r²SCAN run on tetragonal HgS2Zn (I-42d), at 4.5 GPa finished: lowest optical phonon at the zone centre (negative if imaginary) = 29.61 cm⁻¹